[PBE] ScNbFe4 (P-6m2, No. 187), pressure: 5 GPa: DOS near EF (about ±0.4 eV) = 1.058 states/eV per atom, spin polarization near EF = -4.87 %, maximum local spin moment = 1.666 μB
[PBEsol] Ruddlesden-Popper Sr3Mn2O7: atomic volume = 12 Å^3/atom
[PBE] Ta2N2PBr (Pc, No. 7): average distance from the Br site to its 2 nearest neighbors = 2.735 Å
[GW (G0W0 from PBE)] Hf2P2S (P-3m1, No. 164): calculated minimum direct band gap = 0.975 eV
[MACE-MPA-0 (machine-learned potential)] Ru4PbSi3 (R3, No. 146): elastic tensor component C44 = 78.67 GPa, Poisson's ratio νH in the Hill approximation = 0.293, longitudinal wave velocity of the polycrystalline aggregate = 5.086 km s⁻¹, polycrystalline shear wave velocity = 2.753 km s⁻¹, θD from elastic constants = 370.9 K
[r²SCAN] Ti5Al2C3 (R-3m): DOS near EF (about ±0.2 eV) = 0.315 states/eV per atom
[LDA] rock-salt strontium sulfide: E_form = -2.3 eV/atom; vs measured: formation enthalpy -452.3 kJ/mol, or -2.344 eV/atom (298 K)
[LDA] NbMn2 (P6_3/mmc, No. 194): atomic volume = 12 Å^3/atom
[PBEsol] Ta3SbO10 (Pmm2), +2.4% uniaxial strain along [001]: hole conductivity effective mass (directional harmonic mean) = 2.287 mₑ, ΔE vs. the undeformed cell = 6.443 meV atom⁻¹, σ_uniaxial (tensile > 0) = 6.313 GPa
[MACE-MPA-0 (machine-learned potential)] Mg3ZnSn2O8 (R-3m, No. 166): elastic tensor component C44 = 55.85 GPa, Poisson's ratio νH in the Hill approximation = 0.313, longitudinal wave velocity of the polycrystalline aggregate = 6.778 km s⁻¹, polycrystalline shear wave velocity = 3.533 km s⁻¹, θD from elastic constants = 518.4 K
[LDA] iron(II) oxide (FeO) (Fm-3m, No. 225), +4.5% [111] uniaxial strain: net magnetization = 2.0 μ_B/atom
[PET-OMAD-S (machine-learned potential)] Au2In3Sn (R3m), +1.5% uniaxial strain along [1-100], other dimensions held: ΔE vs. the undeformed cell = 1.368 meV atom⁻¹, σ_uniaxial (tensile > 0) = 1.197 GPa